DFT results

polar o-phase (Pca21) ZrO2 (001) layer between two grounded Si-terminated NiSi2 (001) contacts, 8 cation planes thick, fluorite-type NiSi2 strained to fit the film, abrupt single-domain model, polarization counted from cubic fluorite, planes counted from the interface that the polarization points away from; r²SCAN+rVV10 (remark: not checked against measurements; the electrode is strained by up to 5.8%; an electrode reconstructed); mean Bader charge per cation in cation plane 7: 2.67 e; mean Bader charge per cation in cation plane 8: 2.31 e
(0001)-oriented wurtzite Al0.67Sc0.33N between shorted (111)-oriented aluminum electrodes, t = 12 cation layers, ordered zigzag chains of minority cations, fcc Al strained to film, monodomain, abrupt interfaces, layers numbered along +P; r²SCAN+rVV10 (remark: not checked against measurements; an electrode reconstructed); mean Bader charge per cation in cation plane 7: 2.23 e; mean Bader charge per cation in cation plane 8: 2.23 e; mean Bader charge per cation in cation plane 9: 2.23 e; mean Bader charge per cation in cation plane 10: 2.23 e; mean Bader charge per cation in cation plane 11: 2.23 e; mean Bader charge per cation in cation plane 12: 2.06 e
wurtzite AlN(0001) thin film sandwiched between RuAl(110) electrodes under short-circuit conditions, 8 cation layers thick, CsCl-type RuAl strained to match the film, single domain with abrupt interfaces, layers numbered along the polarization direction; r²SCAN+rVV10 (remark: not checked against measurements; the electrode is strained by up to 6.2%; an electrode reconstructed); mean Bader charge per cation in cation plane 7: 2.39 e; mean Bader charge per cation in cation plane 8: 2.21 e
RuAl(001)/BaTiO3(001)/RuAl(001) capacitor (P4mm film, Ru-terminated electrodes) under short-circuit boundary conditions, 16 cation planes thick, ending in TiO2 below and BaO above, CsCl-type RuAl strained to fit the film, abrupt single-domain model, polarized toward the top interface, planes counted from the interface that the polarization points away from; r²SCAN+rVV10 (remark: not checked against measurements; the electrode is strained by up to 5.9%); mean Bader charge per cation in cation plane 7: 2.30 e; mean Bader charge per cation in cation plane 8: 1.56 e; mean Bader charge per cation in cation plane 9: 2.30 e; mean Bader charge per cation in cation plane 10: 1.56 e; mean Bader charge per cation in cation plane 11: 2.30 e; mean Bader charge per cation in cation plane 12: 1.56 e
a shorted capacitor of wurtzite AlN (0001) between Zr-ended ZrB2(0001) electrodes, 8 cation planes thick, AlB2-type ZrB2 strained to fit the film, abrupt single-domain model, planes counted from the interface that the polarization points away from; r²SCAN+rVV10 (remark: not checked against measurements); mean Bader charge per cation in cation plane 7: 2.40 e; mean Bader charge per cation in cation plane 8: 1.48 e
a shorted capacitor of polar (Pca21) Hf0.5Zr0.5O2 (001) between Si-ended CoSi2(001) electrodes, 8 cation planes thick, ordered alloy, fluorite-type CoSi2 strained to fit the film, abrupt single-domain model, polarization counted from cubic fluorite, with 1 O removed for each outermost cation at its top interface, polarized toward the top interface, planes counted from the interface that the polarization points away from; r²SCAN+rVV10 (remark: not checked against measurements; the electrode is strained by up to 5.1%); mean Bader charge per cation in cation plane 7: 2.64 e; mean Bader charge per cation in cation plane 8: 2.02 e
shorted capacitor of (0001)-oriented wurtzite-type AlN with (001)-oriented, NiO2-terminated LaNiO3 electrodes, 8 cation planes thick, cubic perovskite LaNiO3 strained to fit the film, single domain, planes counted from the interface that the polarization points away from; r²SCAN+rVV10 (remark: not checked against measurements; an electrode reconstructed; an interface reacted); mean Bader charge per cation in cation plane 7: 2.40 e; mean Bader charge per cation in cation plane 8: 2.41 e
a shorted capacitor of tetragonal (P4mm) BaTiO3 (001) between SrO-ended SrRuO3(001) electrodes, 17 cation planes thick, ending in TiO2, cubic perovskite SrRuO3 strained to fit the film, abrupt single-domain model, with Al in place of all the outermost cations at its top interface, polarized toward the top interface, reached by spontaneous reversal from the opposite polarity, planes counted from the interface that the polarization points away from; r²SCAN+rVV10 (remark: not checked against measurements); mean Bader charge per cation in cation plane 7: 2.29 e; mean Bader charge per cation in cation plane 8: 1.56 e; mean Bader charge per cation in cation plane 9: 2.29 e; mean Bader charge per cation in cation plane 10: 1.56 e; mean Bader charge per cation in cation plane 11: 2.29 e; mean Bader charge per cation in cation plane 12: 1.56 e
shorted TiN/PbTiO3/TiN ferroelectric capacitor (tetragonal P4mm film, all layers (001)-oriented), 17 cation planes thick, ending in PbO, rock-salt TiN strained to fit the film, abrupt single-domain model, planes counted from the interface that the polarization points away from; r²SCAN+rVV10 (remark: not checked against measurements; the electrode is strained by up to 8.1%); mean Bader charge per cation in cation plane 7: 1.42 e; mean Bader charge per cation in cation plane 8: 2.28 e; mean Bader charge per cation in cation plane 9: 1.43 e; mean Bader charge per cation in cation plane 10: 2.28 e; mean Bader charge per cation in cation plane 11: 1.43 e; mean Bader charge per cation in cation plane 12: 2.28 e
shorted capacitor of polar (Pca21) Hf0.5Zr0.5O2 (001) on Ti-ended TiN(111) and under W(110), 8 cation planes thick, ordered alloy, rock-salt TiN and bcc W strained to fit the film, abrupt single-domain model, polarization counted from cubic fluorite, polarized away from the top interface, planes counted from the interface that the polarization points away from; r²SCAN+rVV10 (remark: not checked against measurements; the film became distorted at an interface); mean Bader charge per cation in cation plane 7: 2.54 e; mean Bader charge per cation in cation plane 8: 1.97 e
shorted capacitor of (0001)-oriented wurtzite-type AlN with (001)-oriented, SrO-terminated SrMoO3 electrodes, 8 cation planes thick, cubic perovskite SrMoO3 strained to fit the film, single domain, planes counted from the interface that the polarization points away from; r²SCAN+rVV10 (remark: not checked against measurements; an electrode reconstructed; an interface reacted); mean Bader charge per cation in cation plane 7: 2.39 e; mean Bader charge per cation in cation plane 8: 2.23 e
ferroelectric Pca2_1 Hf0.5Zr0.5O2(001) film sandwiched between W(110) electrodes under short-circuit conditions, 8 cation planes thick, ordered alloy, bcc W strained to fit the film, abrupt single-domain model, polarization counted from cubic fluorite, with 1/2 F added for each outermost cation at its top interface, polarized away from the top interface, planes counted from the interface that the polarization points away from; r²SCAN+rVV10 (remark: not checked against measurements); mean Bader charge per cation in cation plane 7: 2.66 e; mean Bader charge per cation in cation plane 8: 2.28 e
MFM capacitor at V = 0 (film: Pca21 HfO2 (001), both electrodes: TaC (111) with Ta termination), t = 8 cation layers, B1 TaC strain-matched to the film, abrupt monodomain model, P = 0 for cubic fluorite, P pointing from the first layer to the last; r²SCAN+rVV10 (remark: not checked against measurements); mean Bader charge per cation in cation plane 7: 2.65 e; mean Bader charge per cation in cation plane 8: 2.17 e
wurtzite AlN(0001) thin film sandwiched between VN(110) electrodes under short-circuit conditions, single-domain slab with 8 cation planes, rock-salt-structured VN strained to match it, abrupt contacts, planes indexed in the direction of the polarization; r²SCAN+rVV10 (remark: not checked against measurements; the electrode is strained by up to 7.3%; an electrode reconstructed); mean Bader charge per cation in cation plane 7: 2.40 e; mean Bader charge per cation in cation plane 8: 2.32 e
short-circuited MoN/wz-AlN/MoN heterostructure (Mo-terminated electrodes, all layers (0001)-oriented), 8 cation layers thick, NiAs-type MoN strained to match the film, single domain with abrupt interfaces, layers numbered along the polarization direction; r²SCAN+rVV10 (remark: not checked against measurements); mean Bader charge per cation in cation plane 7: 2.40 e; mean Bader charge per cation in cation plane 8: 2.14 e
a shorted capacitor of polar (Pca21) Hf0.5Zr0.5O2 (001) between N-ended NbN(111) electrodes, 8 cation planes thick, ordered alloy, rock-salt NbN strained to fit the film, abrupt single-domain model, polarization counted from cubic fluorite, planes counted from the interface that the polarization points away from; r²SCAN+rVV10 (remark: not checked against measurements; an electrode reconstructed); mean Bader charge per cation in cation plane 7: 2.67 e; mean Bader charge per cation in cation plane 8: 2.60 e